Relaxed structures from a DFT study of an ordered monolayer of the thiol C6H6S (R-SH → RS* + ½ H2, R = phenyl) on bare Ti(0001)

They can include metastable forms, forms that only their symmetry keeps from distorting, and reference structures, such as a clean host or a free molecule. Many lattices were held, and may come from another functional. Learned potentials proposed many of the starting structures, and made any amorphous part.

A slab (12 C, 10 H, 2 S and 24 Ti atoms), relaxed in rev-vdW-DF2 with the first 12 atoms held:
48
Lattice="-8.7827 0 0 0 -5.0707 0 0 0 30" pbc="T T F"
Ti -5.855 -3.381 1
Ti -2.928 -3.381 1
Ti 0 -3.381 1
Ti -7.319 -0.845 1
Ti -4.391 -0.845 1
Ti -1.464 -0.845 1
Ti -7.319 -4.226 3.313
Ti -4.391 -4.226 3.313
Ti -1.464 -4.226 3.313
Ti -5.855 -1.69 3.313
Ti -2.928 -1.69 3.313
Ti 0 -1.69 3.313
Ti -5.865 -3.442 5.62
Ti -2.715 -3.226 5.637
Ti -7.308 -0.907 5.619
Ti -1.676 -0.691 5.636
Ti -8.633 -3.537 5.765
Ti -4.541 -1.001 5.765
Ti -4.168 -4.163 7.661
Ti -0.221 -1.629 7.66
Ti -7.008 -4.655 8.003
Ti -1.364 -4.155 7.97
Ti -6.164 -2.119 8.001
Ti -3.025 -1.618 7.97
S -8.246 -3.124 9.368
S -4.924 -0.59 9.366
H -3.336 -3.79 10.903
H -1.052 -1.255 10.905
C -8.5 -2.938 11.147
C -4.669 -0.405 11.145
H -7.223 -4.613 11.643
C -3.826 -4.466 11.616
H -5.945 -2.081 11.641
C -0.561 -1.929 11.618
C -7.866 -3.817 12.029
C -5.302 -1.285 12.027
C -3.629 -4.327 12.991
C -0.756 -1.789 12.993
C -8.064 -3.667 13.403
H -2.974 -3.533 13.36
C -5.103 -1.136 13.401
H -1.411 -0.995 13.362
C -0.113 -2.652 13.886
C -4.271 -0.121 13.884
H -7.566 -4.355 14.093
H -5.598 -1.825 14.09
H -0.265 -2.535 14.962
H -4.116 -0.006 14.96

A slab (12 C, 10 H, 2 S and 24 Ti atoms), relaxed in rev-vdW-DF2 with the first 12 atoms held:
48
Lattice="-8.7827 0 0 0 -5.0707 0 0 0 30" pbc="T T F"
Ti -5.855 -3.381 1
Ti -2.928 -3.381 1
Ti 0 -3.381 1
Ti -7.319 -0.845 1
Ti -4.391 -0.845 1
Ti -1.464 -0.845 1
Ti -7.319 -4.226 3.313
Ti -4.391 -4.226 3.313
Ti -1.464 -4.226 3.313
Ti -5.855 -1.69 3.313
Ti -2.928 -1.69 3.313
Ti 0 -1.69 3.313
Ti -8.727 -3.366 5.643
Ti -7.444 -0.87 5.622
Ti -4.268 -0.678 5.608
Ti -5.879 -3.49 5.75
Ti -1.411 -1.027 5.654
Ti -3.075 -3.284 5.774
Ti -5.773 -1.465 7.641
Ti -1.464 -4.398 7.696
Ti -7.439 -4.452 7.872
Ti -3.048 -1.406 7.92
Ti -8.762 -1.866 7.997
Ti -4.433 -3.961 8.191
S -6.584 -2.824 9.411
S -2.343 -3.108 9.497
H -5.599 -0.578 10.972
H -1.266 -0.263 11.015
C -6.902 -2.297 11.105
C -2.535 -3.592 11.217
H -8.278 -3.916 11.467
C -6.265 -1.163 11.618
C -1.889 -4.738 11.695
H -3.871 -1.957 11.659
C -7.791 -3.035 11.889
C -3.372 -2.845 12.05
C -6.498 -0.788 12.942
C -2.06 -0.04 13.028
C -8.04 -2.637 13.204
H -5.993 -4.978 13.345
C -3.561 -3.244 13.374
H -1.545 -0.927 13.403
C -7.387 -1.522 13.735
H -8.746 -3.212 13.811
C -2.896 -4.37 13.869
H -4.229 -2.662 14.016
H -7.579 -1.216 14.767
H -3.035 -4.676 14.909

A slab (12 C, 10 H, 2 S and 24 Ti atoms), relaxed in rev-vdW-DF2 with the first 12 atoms held:
48
Lattice="-8.7827 0 0 0 -5.0707 0 0 0 30" pbc="T T F"
Ti -5.855 -3.381 1
Ti -2.928 -3.381 1
Ti 0 -3.381 1
Ti -7.319 -0.845 1
Ti -4.391 -0.845 1
Ti -1.464 -0.845 1
Ti -7.319 -4.226 3.313
Ti -4.391 -4.226 3.313
Ti -1.464 -4.226 3.313
Ti -5.855 -1.69 3.313
Ti -2.928 -1.69 3.313
Ti 0 -1.69 3.313
Ti -2.947 -3.382 5.617
Ti -1.578 -0.918 5.575
Ti -7.163 -0.717 5.636
Ti -0.06 -3.522 5.715
Ti -6.038 -3.289 5.723
Ti -4.359 -0.981 5.774
Ti -8.702 -1.557 7.61
Ti -1.655 -4.496 7.805
Ti -4.44 -4.221 7.782
Ti -2.83 -1.901 7.956
Ti -5.911 -1.7 7.999
Ti -7.553 -4.104 8.13
S -0.743 -2.945 9.359
S -5.893 -4.958 9.618
C -0.821 -2.687 11.137
H -8.278 -0.982 11.059
H -4.119 -1.549 11.211
C -5.487 -4.947 11.365
H -2.168 -4.35 11.465
C -0.072 -1.652 11.706
H -6.807 -3.284 11.779
C -1.583 -3.55 11.93
C -4.597 -0.824 11.88
C -6.116 -4.019 12.201
C -0.064 -1.497 13.093
C -1.569 -3.385 13.317
C -4.343 -0.842 13.252
H -8.256 -0.692 13.539
C -5.853 -4.045 13.571
H -3.652 -1.585 13.656
H -2.155 -4.064 13.941
C -0.807 -2.366 13.899
C -4.971 -4.993 14.099
H -6.341 -3.315 14.223
H -0.795 -2.246 14.986
H -4.771 -5.015 15.173

A slab (12 C, 10 H, 2 S and 24 Ti atoms), relaxed in rev-vdW-DF2 with the first 12 atoms held:
48
Lattice="-1.4638 7.6061 0 -5.8552 0 0 0 0 30" pbc="T T F"
Ti -5.855 1.69 1
Ti -2.928 1.69 1
Ti -4.391 4.226 1
Ti -1.464 4.226 1
Ti -5.855 6.761 1
Ti -2.928 6.761 1
Ti -4.391 0.845 3.313
Ti -1.464 0.845 3.313
Ti -5.855 3.381 3.313
Ti -2.928 3.381 3.313
Ti -4.391 5.916 3.313
Ti -1.464 5.916 3.313
Ti -5.893 1.716 5.632
Ti -2.877 1.683 5.615
Ti -5.837 6.681 5.585
Ti -4.386 4.242 5.679
Ti -1.505 4.241 5.738
Ti -2.881 6.852 5.722
Ti -4.42 0.781 7.737
Ti -5.793 3.317 7.911
Ti -3.027 3.255 7.912
Ti -4.355 6.007 7.944
Ti -1.403 5.993 7.946
Ti -1.484 1.028 8.01
C -3.12 0.209 9.509
C -4.431 2.424 9.534
C -5.667 0.146 9.595
C -5.735 1.65 9.59
C -3.089 1.706 9.621
S -2.848 4.981 9.554
C -5.838 7.079 9.615
S -5.776 5.306 9.793
H -3.751 7.317 10.01
H -4.461 3.202 10.307
H -1.997 7.284 10.269
H -0.497 1.989 10.433
H -2.545 2.021 10.525
C -2.776 4.965 11.345
H -1.243 3.44 11.363
H -4.295 6.487 11.705
C -1.884 4.075 11.971
C -3.569 5.805 12.147
C -1.788 4.025 13.361
C -3.461 5.751 13.538
H -1.084 3.329 13.823
H -4.089 6.41 14.143
C -2.576 4.863 14.152
H -2.5 4.826 15.24

A slab (12 C, 10 H, 2 S and 28 Ti atoms), relaxed in rev-vdW-DF2 with the first 14 atoms held:
52
Lattice="-10.2465 2.5354 0 0 -5.0707 0 0 0 30" pbc="T T F"
Ti -5.855 -3.381 1
Ti -2.928 -3.381 1
Ti 0 -3.381 1
Ti -7.319 -0.845 1
Ti -4.391 -0.845 1
Ti -1.464 -0.845 1
Ti -8.783 1.69 1
Ti -1.464 -4.226 3.313
Ti -8.783 -1.69 3.313
Ti -5.855 -1.69 3.313
Ti -2.928 -1.69 3.313
Ti 0 -1.69 3.313
Ti -7.319 0.845 3.313
Ti -4.391 0.845 3.313
Ti -2.925 -3.576 5.647
Ti -7.307 -0.921 5.62
Ti -8.773 1.687 5.635
Ti -5.716 -3.3 5.671
Ti -0.057 -3.267 5.682
Ti -4.549 -0.774 5.666
Ti -1.312 -0.759 5.731
Ti -2.981 -1.73 7.621
Ti -7.239 0.82 7.819
Ti -8.759 -1.677 7.852
Ti -1.365 -3.918 8.011
Ti -5.944 -1.75 7.992
Ti -4.397 0.836 8.028
Ti -10.127 0.996 8.023
C -7.403 -0.674 9.449
S -2.598 -0.246 9.489
C -6.021 -0.041 9.506
C -8.58 0.354 9.634
C -6.105 1.479 9.736
H -5.081 -3.179 9.938
S -10.096 -0.706 9.854
H -7.523 -1.432 10.235
H -5.385 -0.539 10.258
C -8.276 1.208 10.812
C -7.035 -3.319 10.869
H -3.933 -2.239 11.088
C -2.775 -0.429 11.267
H -9.017 1.333 11.608
H -1.598 -3.747 11.741
H -6.702 -2.741 11.739
C -3.534 -1.489 11.775
C -2.188 0.496 12.138
C -3.734 -1.607 13.151
H -4.331 -2.435 13.539
C -2.367 0.353 13.514
C -3.149 -0.687 14.025
H -1.902 -3.997 14.19
H -3.3 -0.783 15.103

A slab (12 C, 10 H, 2 S and 28 Ti atoms), relaxed in rev-vdW-DF2 with the first 14 atoms held:
52
Lattice="-10.2465 2.5354 0 0 -5.0707 0 0 0 30" pbc="T T F"
Ti -5.855 -3.381 1
Ti -2.928 -3.381 1
Ti 0 -3.381 1
Ti -7.319 -0.845 1
Ti -4.391 -0.845 1
Ti -1.464 -0.845 1
Ti -8.783 1.69 1
Ti -1.464 -4.226 3.313
Ti -8.783 -1.69 3.313
Ti -5.855 -1.69 3.313
Ti -2.928 -1.69 3.313
Ti 0 -1.69 3.313
Ti -7.319 0.845 3.313
Ti -4.391 0.845 3.313
Ti -5.837 -3.38 5.621
Ti -4.39 -0.911 5.614
Ti -0.003 -3.568 5.664
Ti -2.801 -3.307 5.664
Ti -7.366 -0.77 5.664
Ti -1.619 -0.776 5.679
Ti -8.637 1.746 5.736
Ti -0.05 -1.698 7.663
Ti -4.321 0.794 7.821
Ti -5.831 -1.725 7.851
Ti -1.512 -4.201 8.031
Ti -3.042 -1.751 7.984
Ti -8.714 -1.426 7.977
Ti -7.173 0.911 7.988
C -4.483 -0.718 9.46
C -3.123 -0.04 9.517
S -10.047 2.4 9.512
C -5.692 0.274 9.613
C -3.249 -3.596 9.747
S -7.185 -0.85 9.824
H -2.243 -3.142 9.96
H -2.46 -0.533 10.25
H -4.586 -1.458 10.264
C -5.43 1.141 10.793
C -4.205 -3.353 10.867
H -8.777 0.53 11.333
C -10.051 2.276 11.306
H -1.069 -3.593 11.575
H -6.18 1.245 11.583
H -3.899 -2.778 11.749
C -9.321 1.261 11.935
C -0.523 -4.401 12.066
C -9.301 1.191 13.328
C -0.514 -4.494 13.459
H -8.726 0.399 13.814
H -1.077 -3.766 14.048
C -10.022 2.111 14.094
H -10.01 2.047 15.184

A slab (12 C, 10 H, 2 S and 28 Ti atoms), relaxed in rev-vdW-DF2 with the first 14 atoms held:
52
Lattice="-10.2465 2.5354 0 0 -5.0707 0 0 0 30" pbc="T T F"
Ti -5.855 -3.381 1
Ti -2.928 -3.381 1
Ti 0 -3.381 1
Ti -7.319 -0.845 1
Ti -4.391 -0.845 1
Ti -1.464 -0.845 1
Ti -8.783 1.69 1
Ti -1.464 -4.226 3.313
Ti -8.783 -1.69 3.313
Ti -5.855 -1.69 3.313
Ti -2.928 -1.69 3.313
Ti 0 -1.69 3.313
Ti -7.319 0.845 3.313
Ti -4.391 0.845 3.313
Ti -5.805 -3.532 5.626
Ti -2.776 -3.241 5.618
Ti -4.383 -0.862 5.593
Ti -10.243 -1.04 5.657
Ti -7.48 -0.795 5.67
Ti -1.613 -0.699 5.683
Ti -8.573 1.747 5.696
Ti -5.983 -1.828 7.681
Ti -0.011 -1.745 7.652
Ti -4.027 -4.062 7.889
Ti -8.945 -1.791 8.027
Ti -3.089 -1.565 7.99
Ti -7.074 0.679 8.001
Ti -1.369 -4.628 8.621
C -2.653 -2.963 9.414
C -1.418 -1.98 9.428
S -5.108 -0.423 9.359
C -0.146 -2.85 9.504
H -9.425 0.293 9.501
S -7.368 -2.653 9.632
H -1.468 -1.396 10.366
C -2.621 -3.9 10.495
C -0.158 -3.9 10.499
H -9.481 -1.75 10.923
H -3.526 0.701 10.879
C -1.39 -4.324 11.036
C -6.779 -2.179 11.267
H -7.982 -0.375 11.389
H -5.442 1.21 11.388
H -1.385 -0.008 11.828
C -5.815 -2.97 11.894
C -7.278 -1.036 11.902
C -5.346 -2.614 13.159
C -6.834 -0.711 13.184
H -4.58 -3.23 13.638
H -7.228 0.18 13.678
C -5.862 -1.493 13.813
H -5.504 -1.223 14.809

A slab (12 C, 10 H, 2 S and 28 Ti atoms), relaxed in rev-vdW-DF2 with the first 14 atoms held:
52
Lattice="5.8552 5.0707 0 -7.319 2.5354 0 0 0 30" pbc="T T F"
Ti -2.928 1.69 1
Ti 0 1.69 1
Ti -4.391 4.226 1
Ti -1.464 4.226 1
Ti 1.464 4.226 1
Ti 4.391 4.226 1
Ti 0 6.761 1
Ti -1.464 0.845 3.313
Ti -5.855 3.381 3.313
Ti -2.928 3.381 3.313
Ti 0 3.381 3.313
Ti 2.928 3.381 3.313
Ti -1.464 5.916 3.313
Ti 1.464 5.916 3.313
Ti -4.412 4.204 5.545
Ti 1.386 4.185 5.613
Ti -2.915 1.58 5.72
Ti -0.087 1.747 5.742
Ti -1.43 4.286 5.689
Ti 4.496 4.264 5.653
Ti 0.027 6.74 5.723
Ti 2.923 3.372 7.681
Ti -2.991 3.514 7.807
Ti -5.753 3.503 7.879
Ti -1.503 0.737 7.993
Ti 0.067 3.469 8
Ti 1.501 5.736 7.971
Ti -1.521 6.041 8.084
C -3.078 5.149 9.371
C 1.679 2.628 9.497
C 2.987 4.844 9.497
C 1.649 4.132 9.624
C -4.345 4.391 9.555
S 0.128 6.883 9.607
C 4.306 4.102 9.674
S -1.653 4.071 9.834
H 3.005 5.777 10.097
H 0.947 2.171 10.173
H -4.291 3.718 10.418
H 1.063 4.451 10.498
H 4.753 4.282 10.663
H -0.2 0.946 11.23
C -5.816 2.14 11.369
H 1.743 5.955 11.844
C 0.537 0.482 11.891
C 0.978 6.629 12.236
C 0.515 0.769 13.257
H -0.239 1.458 13.646
C -4.911 1.847 13.6
C -5.872 2.72 14.116
H 1.681 6.458 14.263
H -5.892 2.945 15.184

A slab (6 C, 5 H, 1 S and 16 Ti atoms), relaxed in rev-vdW-DF2 with the first 8 atoms held:
28
Lattice="-5.8552 0 0 0 -5.0707 0 0 0 30" pbc="T T F"
Ti -2.928 -3.381 1
Ti 0 -3.381 1
Ti -4.391 -0.845 1
Ti -1.464 -0.845 1
Ti -4.391 -4.226 3.313
Ti -1.464 -4.226 3.313
Ti -2.928 -1.69 3.313
Ti 0 -1.69 3.313
Ti -4.461 -0.808 5.626
Ti -1.399 -0.789 5.633
Ti -2.909 -3.49 5.676
Ti -0.009 -3.316 5.661
Ti -2.933 -1.747 7.703
Ti -4.475 -4.185 7.965
Ti -5.851 -1.727 8.006
Ti -1.36 -4.305 8.06
C -5.823 -3.333 9.689
S -1.771 -1.131 9.701
H -4.254 -4.912 9.919
H -0.841 -3.984 10.031
C -4.491 -3.841 10.148
C -0.193 -1.939 10.184
C -3.846 -3.319 11.274
C -5.393 -1.468 11.329
H -2.957 -3.832 11.654
H -5.731 -0.531 11.78
C -4.313 -2.157 11.893
H -3.804 -1.75 12.769

A slab (6 C, 5 H, 1 S and 16 Ti atoms), relaxed in rev-vdW-DF2 with the first 8 atoms held:
28
Lattice="-5.8552 0 0 0 -5.0707 0 0 0 30" pbc="T T F"
Ti -2.928 -3.381 1
Ti 0 -3.381 1
Ti -4.391 -0.845 1
Ti -1.464 -0.845 1
Ti -4.391 -4.226 3.313
Ti -1.464 -4.226 3.313
Ti -2.928 -1.69 3.313
Ti 0 -1.69 3.313
Ti -1.418 -0.886 5.583
Ti -2.987 -3.428 5.666
Ti -5.761 -3.314 5.684
Ti -4.481 -0.706 5.725
Ti -1.447 -4.271 7.734
Ti -2.949 -1.61 7.722
Ti -0.026 -1.763 7.998
Ti -4.287 -4.007 8.235
H -3.427 -1.138 9.567
S -0.161 -5.003 9.652
C -4.153 -2.063 9.655
C -5.473 -1.59 10.169
H -2.542 -3.448 10.272
C -3.584 -3.163 10.464
C -0.19 -2.114 11.342
C -4.17 -3.602 11.649
H -1.143 -1.695 11.681
C -5.409 -3.106 12.086
H -3.651 -4.366 12.237
H -0.013 -3.483 13.001

A slab (6 C, 5 H, 1 S and 16 Ti atoms), relaxed in rev-vdW-DF2 with the first 8 atoms held:
28
Lattice="-5.8552 0 0 0 -5.0707 0 0 0 30" pbc="T T F"
Ti -2.928 -3.381 1
Ti 0 -3.381 1
Ti -4.391 -0.845 1
Ti -1.464 -0.845 1
Ti -4.391 -4.226 3.313
Ti -1.464 -4.226 3.313
Ti -2.928 -1.69 3.313
Ti 0 -1.69 3.313
Ti -0.012 -3.44 5.635
Ti -4.293 -0.846 5.645
Ti -2.868 -3.327 5.692
Ti -1.481 -0.751 5.668
Ti -5.848 -1.704 7.803
Ti -4.488 -4.236 7.925
Ti -2.861 -1.746 7.938
Ti -1.473 -4.222 7.96
C -5.824 -3.238 9.435
C -4.508 -2.466 9.444
C -1.176 -2.315 9.649
C -4.74 -0.933 9.611
S -3.13 -0.055 9.748
H -2.077 -2.933 9.855
H -5.84 -4.028 10.202
H -3.902 -2.797 10.295
C -0.883 -1.468 10.839
C -5.575 -0.779 10.843
H -1.547 -1.485 11.707
H -5.201 -0.248 11.724
